DFT results

A Zn atom (neighbours O at 1.94, 1.97 and 2.09 Å; H at 1.67 Å; nearest metal Zn at 2.63 Å; 1.67 Å from the defect) at an O vacancy holding one H (charge +1; as H on metal; the missing O was bonded to 1 In and 2 Zn; nearest metals Zn at 1.8 Å, Zn at 1.9 Å, In at 2.8 Å, Zn at 2.8 Å and Zn at 3.3 Å) in amorphous 1:1:2 indium-gallium-zinc oxide was studied in DFT (r2SCAN) (remark: not checked against measurements; a learned potential made the glass; without the cell's charged background, about 0.2 eV higher per unit of positive charge; with the core hole its sign may differ), where its initial-state chemical shift of the Zn 1s binding energy from its mean in the defect-free film equals 0.62 eV and its initial-state Zn 1s core-level binding energy shift relative to the same atom in the defect-free structure equals 0.70 eV.
A Zn atom (bonded to 6 O; to 4 O without the defect; 3.46 Å from the defect) at an O vacancy (charge +2; the missing O was bonded to 1 In, 1 Ga and 2 Zn; nearest metals Ga at 2.2 Å, In at 2.4 Å, Zn at 2.7 Å, Zn at 2.9 Å and Ga at 3.3 Å) in InGaZnO4 (amorphous, quench rate = 270 K/ps) was studied in DFT (r2SCAN) (remark: not checked against measurements; a learned potential made the glass; without the cell's charged background, about 0.2 eV higher per unit of positive charge; with the core hole its sign may differ), where its initial-state chemical shift of the Zn 1s binding energy from its mean in the defect-free film equals -0.21 eV and its initial-state Zn 1s core-level binding energy shift relative to the same atom in the defect-free structure equals -0.21 eV.
Within DFT (r2SCAN), a Zn atom (bonded to 4 O; 3.43 Å from the defect) at interstitial H (charge -1; as H on metal; nearest metals In at 1.8 Å, In at 2.0 Å, In at 2.8 Å, In at 3.0 Å and In at 3.4 Å) in amorphous 3:1:2 indium-gallium-zinc oxide (remark: not checked against measurements; a learned potential made the glass; usually not the lowest form at this charge; includes a lasting rearrangement of the glass; without the cell's charged background, about 0.2 eV higher per unit of positive charge; with the core hole its sign may differ) is found to have an initial-state chemical shift of the Zn 1s binding energy from its mean in the defect-free film of 0.05 eV and an initial-state Zn 1s core-level binding energy shift relative to the same atom in the defect-free structure of -0.11 eV.
A Zn atom (bonded to 3 O; to 4 O without the defect; 3.48 Å from the defect) at interstitial H (charge -1; as a hydroxyl; nearest metals In at 2.5 Å, Zn at 2.5 Å, In at 2.9 Å, Zn at 3.0 Å and In at 3.2 Å) in amorphous In-Ga-Zn oxide (In:Ga:Zn = 2:2:1) was studied in DFT (r2SCAN) (remark: not checked against measurements; a learned potential made the glass; metals trap two of the electrons, and in HSE06 such forms are almost never as stable as charge +1; includes a lasting rearrangement of the glass; without the cell's charged background, about 0.2 eV higher per unit of positive charge; with the core hole its sign may differ), where its initial-state chemical shift of the Zn 1s binding energy from its mean in the defect-free film equals 0.33 eV and its initial-state Zn 1s core-level binding energy shift relative to the same atom in the defect-free structure equals 0.58 eV.
A Zn atom (bonded to 4 O; 2.63 Å from the defect) at an O vacancy (charge +2; the missing O was bonded to 2 In and 1 Ga; nearest metals In at 2.3 Å, In at 2.3 Å, Ga at 2.4 Å, Zn at 2.6 Å and Zn at 3.4 Å) in amorphous 4:2:3 indium-gallium-zinc oxide was studied in DFT (r2SCAN) (remark: not checked against measurements; a learned potential made the glass; without the cell's charged background, about 0.2 eV higher per unit of positive charge; with the core hole its sign may differ), where its initial-state chemical shift of the Zn 1s binding energy from its mean in the defect-free film equals 0.00 eV and its initial-state Zn 1s core-level binding energy shift relative to the same atom in the defect-free structure equals 0.30 eV.
A Zn atom (bonded to 4 O; 3.32 Å from the defect) at an O vacancy holding two H (charge 0; as two H on metals; the missing O was bonded to 3 In and 1 Ga; nearest metals Ga at 1.9 Å, In at 2.3 Å, In at 2.3 Å, In at 2.4 Å and In at 3.5 Å) in amorphous 5:1:3 indium-gallium-zinc oxide was studied in DFT (r2SCAN) (remark: not checked against measurements; a learned potential made the glass; with the core hole its sign may differ), where its initial-state chemical shift of the Zn 1s binding energy from its mean in the defect-free film equals -0.02 eV and its initial-state Zn 1s core-level binding energy shift relative to the same atom in the defect-free structure equals 0.09 eV.
Within DFT (r2SCAN), a Zn atom (bonded to 4 O; 2.89 Å from the defect) at interstitial H (charge +1; as a hydroxyl; nearest metals In at 2.5 Å, In at 2.7 Å, In at 2.7 Å, Zn at 2.8 Å and Zn at 2.9 Å) in amorphous indium-zinc oxide (1:1 In:Zn) (remark: not checked against measurements; a learned potential made the glass; includes a lasting rearrangement of the glass; without the cell's charged background, about 0.2 eV higher per unit of positive charge; with the core hole its sign may differ) is found to have an initial-state chemical shift of the Zn 1s binding energy from its mean in the defect-free film of -0.34 eV and an initial-state Zn 1s core-level binding energy shift relative to the same atom in the defect-free structure of -0.09 eV.
Within DFT (r2SCAN), a Zn atom (bonded to 4 O; 3.61 Å from the defect) at an O vacancy (charge +2; the missing O was bonded to 4 Zn; nearest metals Zn at 1.7 Å, Zn at 2.1 Å, Zn at 2.9 Å, Zn at 2.9 Å and Zn at 3.0 Å) in amorphous indium-zinc oxide (1:5 In:Zn) (remark: not checked against measurements; a learned potential made the glass; without the cell's charged background, about 0.2 eV higher per unit of positive charge; with the core hole its sign may differ) is found to have an initial-state chemical shift of the Zn 1s binding energy from its mean in the defect-free film of -0.22 eV and an initial-state Zn 1s core-level binding energy shift relative to the same atom in the defect-free structure of 0.20 eV.
A Zn atom (bonded to 5 O; 2.64 Å from the defect) at interstitial H (charge -1; as a hydroxyl; nearest metals Ga at 2.3 Å, Zn at 2.4 Å, Zn at 2.5 Å, Zn at 2.6 Å and Zn at 2.6 Å) in amorphous In-Ga-Zn oxide (In:Ga:Zn = 1:3:6) was studied in DFT (r2SCAN) (remark: not checked against measurements; a learned potential made the glass; metals trap two of the electrons, and in HSE06 such forms are almost never as stable as charge +1; includes a lasting rearrangement of the glass; without the cell's charged background, about 0.2 eV higher per unit of positive charge; with the core hole its sign may differ), where its initial-state chemical shift of the Zn 1s binding energy from its mean in the defect-free film equals -0.13 eV and its initial-state Zn 1s core-level binding energy shift relative to the same atom in the defect-free structure equals -0.31 eV.
Within DFT (r2SCAN), a Zn atom (bonded to 4 O; 2.39 Å from the defect) at interstitial H (charge +1; as a hydroxyl; nearest metals Zn at 2.4 Å, Zn at 2.4 Å, Zn at 2.4 Å, In at 2.5 Å and In at 2.7 Å) in amorphous In-Zn oxide (In:Zn = 1:3) (remark: not checked against measurements; a learned potential made the glass; without the cell's charged background, about 0.2 eV higher per unit of positive charge; with the core hole its sign may differ) is found to have an initial-state chemical shift of the Zn 1s binding energy from its mean in the defect-free film of -0.04 eV and an initial-state Zn 1s core-level binding energy shift relative to the same atom in the defect-free structure of 0.13 eV.
Within DFT (r2SCAN), a Zn atom (bonded to 4 O; 3.61 Å from the defect) at an O vacancy (charge 0; the missing O was bonded to 1 In, 1 Ga and 2 Zn; nearest metals Ga at 1.6 Å, Zn at 1.7 Å, In at 2.4 Å, Zn at 2.6 Å and Zn at 3.3 Å) in amorphous 1:1:4 indium-gallium-zinc oxide (remark: not checked against measurements; a learned potential made the glass; with the core hole its sign may differ) is found to have an initial-state chemical shift of the Zn 1s binding energy from its mean in the defect-free film of -0.26 eV and an initial-state Zn 1s core-level binding energy shift relative to the same atom in the defect-free structure of -0.15 eV.
Within DFT (r2SCAN), a Zn atom (bonded to 4 O; 3.69 Å from the defect) at an O vacancy holding one H (charge +1; as H on metal; the missing O was bonded to 2 Ga and 2 Zn; nearest metals Zn at 1.6 Å, Zn at 1.9 Å, Ga at 3.1 Å, Zn at 3.1 Å and Ga at 3.2 Å) in amorphous gallium-zinc oxide (1:1 Ga:Zn) (remark: not checked against measurements; a learned potential made the glass; includes a lasting rearrangement of the glass; without the cell's charged background, about 0.2 eV higher per unit of positive charge; with the core hole its sign may differ) is found to have an initial-state chemical shift of the Zn 1s binding energy from its mean in the defect-free film of -0.32 eV and an initial-state Zn 1s core-level binding energy shift relative to the same atom in the defect-free structure of 0.02 eV.
A Zn atom (bonded to 4 O; 3.30 Å from the defect) at an O vacancy holding one H (charge -1; as H on metal; the missing O was bonded to 2 Ga and 1 Zn; nearest metals Ga at 1.7 Å, Zn at 1.8 Å, Ga at 2.5 Å, Zn at 3.1 Å and Zn at 3.3 Å) in amorphous gallium-zinc oxide (1:5 Ga:Zn) was studied in DFT (r2SCAN) (remark: not checked against measurements; a learned potential made the glass; metals trap two of the electrons, and in HSE06 such forms are almost never as stable as charge +1; without the cell's charged background, about 0.2 eV higher per unit of positive charge; with the core hole its sign may differ), where its initial-state chemical shift of the Zn 1s binding energy from its mean in the defect-free film equals -0.33 eV and its initial-state Zn 1s core-level binding energy shift relative to the same atom in the defect-free structure equals 0.06 eV.
Within DFT (r2SCAN), a Zn atom (with a share of the trapped electrons; neighbours O at 1.99, 2.04 and 2.06 Å; nearest metal Ga at 2.57 Å; 1.63 Å from the defect) at an O vacancy (charge 0; the missing O was bonded to 1 Ga and 2 Zn; nearest metals Ga at 1.5 Å, Zn at 1.6 Å, Zn at 2.0 Å, Ga at 3.1 Å and Zn at 3.6 Å) in amorphous gallium-zinc oxide (1:2 Ga:Zn) (remark: not checked against measurements; a learned potential made the glass; with the core hole its sign may differ) is found to have an initial-state chemical shift of the Zn 1s binding energy from its mean in the defect-free film of 0.66 eV and an initial-state Zn 1s core-level binding energy shift relative to the same atom in the defect-free structure of 1.06 eV.